## RbThCuS<sub>3</sub> (space group Cmcm)
PBEsol results
lowest optical phonon at the zone centre (negative if imaginary): 41.79 cm⁻¹
mean electronic relative permittivity: 5.636
long-wavelength refractive index (mean over directions): 2.374

## sodium bismuth sulfide (NaBiS<sub>2</sub>) (space group R-3m)
PBEsol results
lattice constant a: 4.014 Å
lattice constant c: 20.17 Å
density: 5.243 g/cm³
mean distance to the nearest neighbour: 2.841 Å

## MoWO6 (space group P4mm)
GLLB-SC results
remark: doubtful
electron effective mass: 0.35 m_e

## ordered NaTa<sub>0.5</sub>Nb<sub>0.5</sub>O<sub>3</sub> (space group R3), +3% biaxial strain in the (0001) plane
SevenNet-0+D3(BJ) (machine-learned potential) results
volume: 12.5 Å³/atom

## rock-salt TaC (space group Fm-3m)
LDA results
density of states within about 0.2 eV of the Fermi level: 0.326 states/eV per atom
mean Fermi velocity: 9.321 10⁵ m/s

## Hf3ZrS6Se2 (space group Pm), +4.5% biaxial strain in the (001) plane, other dimensions held
PBE+D3(BJ) results
mean distance to the nearest neighbour: 2.598 Å
shortest distance from Zr to its first shell of neighbours: 2.578 Å
longest distance from Zr to its first shell of neighbours: 2.724 Å

## MgHf<sub>2</sub>O<sub>5</sub> (space group Cmcm), -2.4% uniaxial strain along [010], other dimensions held
r2SCAN results
energy relative to the unstrained cell: 7.319 meV/atom
uniaxial stress, positive in tension: -7.205 GPa

## bismuth(III) sulfide (Bi<sub>2</sub>S<sub>3</sub>), ultrathin sheet, +1% biaxial strain in its plane
SCAN results
hole mass (harmonic mean over directions): 1.492 m_e

## Sr<sub>2</sub>LaNbO<sub>6</sub> (space group P4/mmm)
MACE-MPA-0 (machine-learned potential) results
volume: 16.5 Å³/atom

## TaW3S2Se6 (space group Pm)
r2SCAN+rVV10 results
remark: doubtful: it includes the strain energy of another functional's geometry
formation energy: -0.74 eV/atom

## Sc2OSeTe (space group R3m)
PBE results
remark: doubtful: it includes the strain energy of another functional's geometry
formation energy: -1.92 eV/atom

## Zr<sub>3</sub>Mo<sub>3</sub>Bi<sub>2</sub> (space group R32), -3% biaxial strain in the (0001) plane
LDA results
remark: doubtful
density of states within about 0.2 eV of the Fermi level: 0.586 states/eV per atom

## Zn<sub>3</sub>CrAlO<sub>6</sub> (space group R3m)
PBE+U results
calculated gap between filled and empty bands at the mesh's k-points, which can be wider than the band gap (0 if under 0.1 eV): 1.95 eV

## ZrTaGe2 (space group Pmm2)
PBEsol results
density of states within about 0.2 eV of the Fermi level: 0.480 states/eV per atom

## NiCuZn<sub>2</sub> (space group Pmmm), +2.4% biaxial strain in the (010) plane
PBEsol results
density of states within about 0.2 eV of the Fermi level: 0.413 states/eV per atom
mean Fermi velocity: 6.659 10⁵ m/s

## ordered In<sub>0.75</sub>Al<sub>0.25</sub>P (space group Amm2)
PET-MAD-S 1.6 (machine-learned potential) results
formation energy: -0.45 eV/atom

## ordered AgGa<sub>0.5</sub>Al<sub>0.5</sub>O<sub>2</sub> (space group P-6m2), +1.6% biaxial strain in the (10-10) plane, other dimensions held
PET-OMat-S (machine-learned potential) results
energy relative to the unstrained cell: 6.895 meV/atom
mean in-plane stress, positive in tension: 5.561 GPa

## Ca<sub>2</sub>H<sub>3</sub>NO<sub>6</sub> (space group P-62m)
LDA results
electron effective mass: 1.85 m_e

## TiO2(B) (space group C2/m), +1.5% biaxial strain in the (100) plane
rigid-ion Morse (force field) results
remark: doubtful: it relaxed to a cell whose proportions differ from the given one's by over 8%
energy relative to the unstrained cell: 3.069 meV/atom
mean in-plane stress, positive in tension: 2.305 GPa

## InGa3O6 (space group R3), +2.4% biaxial strain in the (0001) plane, other dimensions held
PBEsol results
electron effective mass: 0.17 m_e

## CaMg<sub>2</sub>Bi<sub>2</sub> (space group P-3m1)
SevenNet-l3i5 (machine-learned potential) results
lowest optical phonon at the zone centre (negative if imaginary): 45.21 cm⁻¹

## LaBi<sub>2</sub>O<sub>4</sub>Cl (space group P4/mmm), +0.75% shear strain between [110] and [001]
PET-OMat-S (machine-learned potential) results
remark: without LO-TO splitting
highest zone-center phonon: 520 cm-1

## Si3CGe2 (space group Imm2), +4.5% biaxial strain in the (001) plane
SevenNet-l3i5 (machine-learned potential) results
remark: doubtful: it relaxed to a cell whose proportions differ from the given one's by over 8%
energy relative to the unstrained cell: 24.19 meV/atom
mean in-plane stress, positive in tension: 4.707 GPa

## Ti4CN3 (space group Cmmm)
PBEsol results
formation energy: -1.72 eV/atom

## CdMnSe<sub>2</sub> (space group P3m1)
HSE03 results
remark: not the ground state
largest spin moment on one atom: 4.504 μB

## cadmoselite (cadmium selenide), -1.6% biaxial strain in the (0001) plane
PBEsol results
calculated band gap: 0.50 eV
experiment: unstrained CdSe (P63mc): band gap 1.8 eV (0 K)

## rock-salt zinc oxide (space group Fm-3m), +1.6% biaxial strain in the (001) plane, other dimensions held
GW (G₀W₀@LDA) results
calculated band gap: 2.36 eV
experiment: unstrained ZnO (phase not stated): band gap 3.37 eV (bulk literature value)

## AlBNP (space group P3m1), -3% biaxial strain in the (0001) plane
PBEsol results
lattice constant a: 3.060 Å
lattice constant c: 5.356 Å
density: 3.164 g/cm³
mean distance to the nearest neighbour: 1.742 Å
shortest distance from B to its first shell of neighbours: 1.587 Å
longest distance from B to its first shell of neighbours: 1.587 Å

## Ba2LaTaO6 (space group Pmm2), at 2 GPa
PBEsol results
remark: without LO-TO splitting
highest zone-center phonon: 794 cm-1

## AuGaS<sub>2</sub> (space group P3m1)
MACE-MPA-0 (machine-learned potential) results
formation energy: -0.24 eV/atom

## NaBiRu2O6 (space group R3)
PBE results
density: 7.325 g/cm³
mean distance to the nearest neighbour: 2.068 Å
lattice constant a: 5.561 Å
lattice constant c: 13.46 Å
shortest distance from Ru to another atom: 1.987 Å

## PtAuSn8 (space group C222), -1.2% biaxial strain in the (010) plane
PBE results
longest distance from Au to its first shell of neighbours: 2.923 Å
strain normal to the (010) plane: 1.422 %